Task: estimate the DFT (r2SCAN) result for 14H-SiC.
Answer: electron effective mass 0.50 electron masses
Measurements on SiC (phase not stated) find an electron mass of 0.6 m_e.

Q: What does DFT (r2SCAN) give for La2RuIn8 in No. 123?
A: The shear modulus is 40.2 GPa, the Young's modulus is 100 GPa, the Poisson ratio is 0.25, the density is 7.77 g/cm³, the hydrostatic bulk modulus is 65.8 GPa and the universal anisotropy index is 0.01.

Task: estimate the DFT (r2SCAN) result for Ca8Mg2Pd in No. 12.
Answer: states at the Fermi level per eV per atom of its element (Ca 3d) 0.87 and states at the Fermi level per eV per atom of its element (Pd 4d) 0.075

Task: estimate the r²SCAN + spin-orbit coupling result for Cd(C4H3N2Cl)2(SCN)2 in P-1.
Answer: valence spin splitting 0.00 meV, valence spin splitting coefficient α 0.00 eV Å, conduction spin splitting 0.00 meV and conduction spin splitting coefficient α 0.00 eV Å

Q: What does DFT (r2SCAN) give for MoCrB2 in No. 119?
A: The volume is 9 Å³ per atom.

Task: estimate the r²SCAN+rVV10 result for RbUOCl4 in No. 12.
Answer: mean Bader charge (Rb) 0.87 e, mean Bader charge (U) 2.67 e, mean Bader charge (O) -1.08 e and mean Bader charge (Cl) -0.62 e

Task: estimate the r²SCAN+rVV10 result for CuAu2F8 in No. 2.
Answer: bulk modulus 41 GPa

Q: What does hybrid DFT (HSE06) give for BiPoCl in No. 156?
A: The calculated band gap is 1.3 eV.

Q: What does hybrid DFT (HSE06) give for Li2PO2N in No. 36?
A: The calculated least direct gap is 7.61 eV and the calculated band gap with spin-orbit coupling is 7.57 eV.

Q: What does hybrid DFT (HSE06) give for TlGdMnSe3 in No. 63?
A: The calculated band gap is 2.4 eV.

Task: estimate the DFT (r2SCAN) result for ZrTiCu in No. 123.
Answer: bulk modulus 122 GPa

Task: estimate the DFT (r2SCAN) result for Bi2Cu2HfO4Se2 in No. 139.
Answer: distance to the next valence band 0.44 eV